Simulation summary

a C vacancy near the interface of SiO$_2$ on the (1$\bar{1}$00) face of 4H-SiC (interface 2, 5.6 Å deep in SiC (4H polytype), site with Si coordination number 4) was studied in HISS (remark: one site in one model; shallow levels aren't counted), where its favoured charge state with the Fermi energy at the 4H-SiC VBM equals 2 e and its equilibrium charge state at E$_F$ = E$_C$ in 4H-SiC equals -2 e. Within rev-vdW-DF2, the transition-state structure for N diffusing into NiSi$_2$(111) (Si termination) (the weakest-bound atom of a 5.9 N atoms/nm² adlayer (3 per cell), others kept on the surface, between its most stable site within 2.58 Å below the surface and that 2.58–5.16 Å deep) (remark: the layer reconstructs the surface, and other reconstructions may be lower; a whole plane shifted sideways, so it may depend on the slab's size) is found to have a signed vertical distance of N above the clean slab's top atoms of -1.98 Å, a minimum N–Si interatomic distance of 1.71 Å, a minimum N–Ni interatomic distance of 2.03 Å, a distance d_N–N to the nearest neighbouring N of the overlayer of 4.39 Å and a Bader charge on N of -1.82 e. An O atom (neighbours Ga at 1.84 Å (which has 4 O), Zn at 1.89 Å (4 O), In at 2.12 Å (5 O); 2.64 Å from the defect) at interstitial H (charge -1; as H on metal; nearest metals Zn at 1.7 Å, In at 2.0 Å, In at 2.8 Å, Zn at 3.1 Å and Ga at 3.4 Å) in amorphous oxide with a metal composition of In:Ga:Zn = 1:1:2 was studied in HSE06 on r2SCAN geometries (remark: such values missed their lab check; a learned potential made the glass; usually not the lowest form at this charge), where its electric quadrupole coupling constant C_Q of the O-17 nucleus equals 5.70 MHz and its quadrupolar asymmetry equals 0.54. Vacancy-mediated Au diffusion in Ru-Al compound RuAl (space group Pm$\bar{3}$m) (begun from Au on an Al site and an Al vacancy, lowest pair configuration with Au relocated to an Ru site) was studied in r²SCAN (remark: not checked against measurements; a structure wasn't relaxed in its final electronic state; the lowest pair isn't fully relaxed; a lower, disordered structure isn't counted; an upper bound; activation energies built on it missed their lab check), where its migration barrier in all three dimensions equals 3.41 eV and its E$_{saddle}$,max (solute hops) − E$_{min}$ (solute–vacancy pair) equals 1.12 eV.